DFT results

Task: estimate the r²SCAN on r²SCAN+rVV10 geometries result for a surface Ru atom (bonded to 9 Ru, and to Si of the adsorbate; 0.1 Å above the adsorbate-free surface's top heavy atom; one of 2 alike) beside the adsorbed product of the step SiMe3* → SiMe2* + Me* (earlier: SiMe3(NMe2) dissociates at its bond to NMe2) on pristine Ru(0001) (adsorbed at an areal density of 0.99/nm²) (remark: the product may have lower forms).
Answer: Bader atomic charge q(Ru) in the electronic ground state -0.26 e and Bader charge on Ru in the core-hole state, including the charge of the hole -0.52 e

Task: estimate the transition-state theory on rev-vdW-DF2//r²SCAN+rVV10 result for the reaction [C4H9O3P]H* + Ru(EtCp)2 → [C4H9O3P]Ru(EtCp)* + EtCpH (Ru(EtCp)2 = bis(ethylcyclopentadienyl)ruthenium) at a full inhibitor layer of butylphosphonic acid (bound by BuPO3H2 + OH* → PC4H10O3* + H2O; 3.3 per nm²), less one molecule per cell, on amorphous HfO₂ with 6.7 OH per 100 Å² of surface (10 Pa gas pressure, 1.19 nm² cell) (remark: not checked against measurements; from a constrained structure, not a true saddle; one patch of a glass that a learned potential made; with estimated vibrations).
Answer: decadic logarithm of the rate coefficient in s⁻¹ for reaction out of the adsorbed state at 250 °C -15.5

Task: estimate the RPBE//r²SCAN+rVV10 result for the reaction N-SiCl3* + N2H4 → N-SiCl2(NHNH2)* + HCl (co-reactant's ligand exchange; following N-H* + SiCl4 → N-SiCl3* + HCl; the grafted Si is bonded to one NH of the surface) on β-Si3N4(0001) with 6.0 NH2 and 6.0 NH per nm² (1.50 nm² cell) (remark: not checked against measurements).
Answer: energy of adsorption before reaction, with negative values for bound states 0.14 eV and reaction energy at the most stable site found, from separated reactants to separated products 0.42 eV

Task: estimate the RPBE//r²SCAN+rVV10 result for the reaction MoCp2H2 → C10H11Mo* + H* (by C-H scission, with further changes of bonds; MoCp2H2 = bis(cyclopentadienyl)dihydridomolybdenum) on clean C54-TiSi₂(001) surface (1.57 nm² supercell) (remark: r2SCAN+rVV10 missed its lab check on barriers; a higher saddle may lie on the way; the adsorbed molecule has a nearly broken bond; the slab has a lower form).
Answer: activation barrier relative to the adsorbed state 0.46 eV

Task: estimate the HSE06 ΔSCF on r²SCAN+rVV10 geometries result for an In atom (bonded to 3 C, and to O of the surface) of intact adsorbed InEt3 on clean surface of InGaZnO₄ in the amorphous phase (adsorbed at an areal density of 0.86/nm²) (remark: its lab check passed, but had no case like this; one small patch, and a learned potential made the glass; its calibration, in a metal, may not carry over; at best metastable, as a reacted form is lower).
Answer: In 3d5/2 core-level binding energy (CLBE, from the surface's pre-adsorption vacuum level, aligned to one measured peak) 449.56 eV

Q: What does HISS give for an interstitial O2 molecule in amorphous In-Ga-Zn oxide (In:Ga:Zn = 2:1:3) (at a site beside a void where it rests at charge 0 as a triplet O2 molecule, with O bonded to no metal, and O bonded to no metal, Fermi level at the conduction band minimum, against O2 gas) (remark: a learned potential made the glass; not checked against measurements, and a related check on crystals missed; without dispersion; one site in one model)?
A: The ΔEf (charge 0) is 0.67 eV, the ΔEf (charge -1) is -0.01 eV and the ΔEf (charge -2) is -1.06 eV.

Q: What does PBEsol on rescaled r²SCAN geometries (VASP) give for substitutional Bi on the Si site at the (4,4) quadruple Shockley stacking fault on the (0001) plane in SiC [No. 186] (4H host, Zhdanov sequence running toward the Si-terminated surface, +1 charge state, energy zero at its bulk hexagonal site on the polar SF's lower-energy side) (remark: not checked against measurements; uncertain by about 0.01 eV from the potential step across the fault)?
A: The relative defect energy ΔE at a hexagonal (h) site 0.9 Å from the fault mid-plane towards the anion-polar face is 0.125 eV and the site energy at 1.6 Å from the fault center toward the cation face (cubic stacking) is 0.197 eV.

Q: What does ωB97M-V//ωB97X-D3(BJ) give for the gas-phase dissociation ZnEt(iBu)⁺ → ZnEt + iBu⁺ (rearranged) (remark: not checked against measurements)?
A: The E_diss at 0 K is 1.22 eV.

Task: estimate the rev-vdW-DF2 result for the reaction Ni(iPr-amd)2* → Ni(CH3CH(CH3)NC(CH3)NC(CH3)CH3)(iPr-amd)* + H* on Al/Ni-terminated NiAl(110) (iPr-amd: N,N'-diisopropylacetamidinate).
Answer: d(C–H) at the transition state for the bond being cleaved 1.84 Å, magnitude of the imaginary frequency at the transition state in the rigid-slab approximation 407 cm⁻¹, net charge on the adsorbate at the saddle point (Bader partitioning) -1.29 e and zero-point energy correction to the forward activation energy -0.23 eV

Q: What does transition-state theory with Eckart tunneling on PW6B95-D3(BJ)//ωB97X-D3(BJ) give for the gas-phase oxidative addition Pt(CH3)2(cod) + CH4 → PtH(CH3)3(cod) (cod: 1,5-cyclooctadiene) (remark: the same calculation in ωB97M-V missed its lab check on rates; may be far slower at low pressure)?
A: The log10 of the bimolecular rate constant in cm³/(molecule·s) at 100 °C (high-pressure limit) is -44.2, the log10 of the bimolecular rate constant in cm³/(molecule·s) at 200 °C (high-pressure limit) is -37.7, the log10 of the bimolecular rate constant in cm³/(molecule·s) at 300 °C (high-pressure limit) is -33.4 and the log10 of the bimolecular rate constant in cm³/(molecule·s) at 400 °C (high-pressure limit) is -30.4.

Task: estimate the r²SCAN molecular dynamics result for one impact of a neutral 6.8 eV Xe atom on bare Pt(111) surface (incident angle 30° (0° = normal), undeflected path 1.18 Å from one Pt and 1.58 Å from a second, both in the topmost layer, sample at 0 K) (remark: not checked against measurements; one trajectory, not a mean).
Answer: residual broken-bond count in the slab 0.00

Q: What does transition-state theory on rev-vdW-DF2//r²SCAN+rVV10 (no better than guessing on published processes) give for the initial uptake of (1-ethyl-1,4-cyclohexadiene)(ethylbenzene)ruthenium after the inhibitor butylphosphonic acid (100 Pa; a layer with a one-molecule gap in each cell wherever it stays) on clean TiN(100) vs. a-SiO₂ with 4.1 OH/nm² (precursor pressure of 10 Pa) (remark: this method missed its lab check on sticking probabilities; first steps on ideal surfaces, not a film's selectivity; one patch of a glass that a learned potential made; the limits are for a further step that takes 1 s or no time; the reference surface relaxed to a lower form; the slab has a lower form; this approach missed its lab check on selectivity; uptake on SiO2 is rough; uptake on TiN(100) may be too low)?
A: The lower limit of lg(r_TiN(100)/r_SiO₂) at 150 °C is -49.7, the lower limit of lg(r_TiN(100)/r_SiO₂) at 250 °C is -39.9, the lower limit of lg(r_TiN(100)/r_SiO₂) at 350 °C is -33.2, the log10 of the TiN(100)/SiO₂ uptake rate ratio, upper limit, at 150 °C is -42.5, the log10 of the TiN(100)/SiO₂ uptake rate ratio, upper limit, at 250 °C is -34.7 and the log10 of the TiN(100)/SiO₂ uptake rate ratio, upper limit, at 350 °C is -29.1.

Task: estimate the ωB97X-D3(BJ) result for the product complex of the gas-phase ligand exchange NbCl5 + Zn(C2H5)2 → Nb(C2H5)Cl4 + Zn(C2H5)Cl (singlet).
Answer: ΔS(298 K, 1 bar) relative to separated reactants -165.4 J/(mol K), Nb···H separation in the additional bonding contact between the reactants 2.42 Å, MBO of the extra Nb–H bond between the two reactants 0.12, chlorine–zinc interatomic distance (shorter additional reactant–reactant bond) 2.47 Å, Cl–Zn Mayer bond order (shorter extra bond linking the reactants) 0.31 and r(Cl-Zn) for the longer additional inter-reactant bond 2.48 Å

Task: estimate the scalar-relativistic MP2 result for an isolated He⁰–Pt⁰ atom pair (lowest state found, impact parameter b = 0, vs. Ecm) (remark: not checked against measurements).
Answer: r_min(E = 300 eV) 0.4744 Å, r_min(E = 1000 eV) 0.3025 Å and r_min(E = 3000 eV) 0.1853 Å

Q: What does r²SCAN+rVV10 give for H adsorbed on clean Cu(110), coverage 16.7 nm⁻² (0.72 nm² surface cell) (remark: a rebuilt layer, which a real surface needn't reach)?
A: The N_broken (back bonds, per cell) is 10.

Task: estimate the rev-vdW-DF2 on r²SCAN+rVV10 geometries result for the reaction Si-O + NH3 → Si-NH2 + H-O of one molecule with one Si-O bond in organosilicate glass (SiCOH) in porous form (methyl:Si = 2:3, cell formula Si₂₇C₁₈O₄₅H₅₄) (for one 1.64 Å Si–O bond selected for low transition-state energy, attacked Si coordinated by 3 O and 1 C, leaving O by 2 Si, Si–O–Si angle 128°) (remark: barely checked against measurements; the glass is a bond-switching model; probably about 0.2 eV too low, to judge by coupled cluster on molecules).
Answer: transition-state energy relative to the gas-phase molecule and pristine glass 0.87 eV and activation energy relative to the molecule's lowest-energy state next to the bond 0.95 eV

Q: What does r²SCAN on PBEsol geometries give for site-exchange disorder in Al₂Cu [No. 140] (LRO parameter 0.89, ordered = 1, random = 0)?
A: The approximate relative contribution of copper to the PDOS at EF is 55 % and the approximate relative contribution of aluminum to the PDOS at EF is 45 %.

Q: What does RPBE on rescaled rev-vdW-DF2 geometries give for Pt in place of one Si atom in the top plane of the Si-terminated hexagonal MoSi2(10-11) surface (remark: the same calculation in rev-vdW-DF2 missed its lab check on pure metals)?
A: The substitutional formation energy E_form (Pt supplied by solid platinum, Si removed to solid silicon) is 0.38 eV and the segregation energy E_seg with respect to the same type of site at a depth of 4.5 Å (negative if this site is favoured) is -0.88 eV.

Task: estimate the r²SCAN-D4//ωB97X-D3(BJ) result for the production of OH⁻ plus YH₂ by dissociative attachment of a free electron to vapor-phase YH₂(OH) (remark: not checked against measurements).
Answer: thermochemical threshold Eth(0 K) 3.84 eV

Q: What does rev-vdW-DF2 give for HfBr₄ [No. 15] (remark: has imaginary modes)?
A: The average volume per atom is 32.6 Å³ per atom.

Q: What does transition-state theory on r²SCAN+rVV10 give for the reaction [C5H14NSi]* + Zr(NMe2)4 → NMe2* + [C5H14NSi]Zr(NMe2)3* (Zr(NMe2)4 = tetrakis(dimethylamido)zirconium) at a full inhibitor layer of (dimethylamino)trimethylsilane (bound by SiMe3(NMe2) → SiC5H14N* + ½ H2; 2.0 per nm²) on bare W(110) (1.48 nm² cell, gas at 10 Pa) (remark: not checked against measurements; with estimated vibrations)?
A: The log10 of the prefactor of the reaction from the adsorbed state in s⁻¹ at 250 °C is 8.0 and the decadic logarithm of the rate coefficient in s⁻¹ for reaction out of the adsorbed state at 250 °C is -10.9.

Q: What does transition-state theory on rev-vdW-DF2//r²SCAN+rVV10 give for the reaction [C2H3O2]* + Ru(dmpd)2 → dmpd* + [C2H3O2]Ru(dmpd) (Ru(dmpd)2 = bis(2,4-dimethylpentadienyl)ruthenium) at a full inhibitor layer of acetic acid (bound by AcOH + OH* → C2H3O2* + H2O; 3.4 per nm²) on amorphous SiO₂ with 4.1 OH per 100 Å² of surface (10 Pa gas pressure, 1.45 nm² cell) (remark: not checked against measurements; a higher saddle may lie on the way; from a constrained structure, not a true saddle; one patch of a glass that a learned potential made; the by-product is still bonded; the slab has a lower form; with estimated vibrations)?
A: The log10 of the net rate per site in s⁻¹ at 150 °C, ignoring competing reactions is -38.0, the log10 of the net rate per site in s⁻¹ at 250 °C, ignoring competing reactions is -31.1 and the log10 of the net rate per site in s⁻¹ at 350 °C, ignoring competing reactions is -26.3.

Task: estimate the LAK on r²SCAN geometries result for a Ga atom (neighbours O at 1.85, 1.86, 1.88 and 1.90 Å; nearest metal Ga at 2.85 Å; 1.86 Å from the defect) at an O vacancy (charge +1; the missing O was bonded to 3 Ga; nearest metals Ga at 1.7 Å, Ga at 1.9 Å, Ga at 2.0 Å, Ga at 3.1 Å and Ga at 3.4 Å) in amorphous-phase Ga₂O₃ (remark: not checked against measurements; a learned potential made the glass; the isotropic part lacks core polarization; this form is never the stable one in HSE06).
Answer: A_iso(⁶⁹Ga) 229 MHz, smallest-magnitude principal component of the ⁶⁹Ga HFC tensor 216 MHz, intermediate-magnitude principal component of the gallium-69 hyperfine interaction 217 MHz and principal ⁶⁹Ga HFCC (largest in magnitude) 252 MHz

Q: What does transition-state theory on ωB97M(2)//PBE0-D3(BJ) give for the gas-phase reaction Te(OEt)2 → TeH(OEt) + MeCHO (remark: not checked against measurements)?
A: The log10 of the HPL rate constant k∞ in s⁻¹ at 200 °C is -7.7, the log10 of the HPL rate constant k∞ in s⁻¹ at 300 °C is -4.0 and the log10 of the HPL rate constant k∞ in s⁻¹ at 400 °C is -1.3.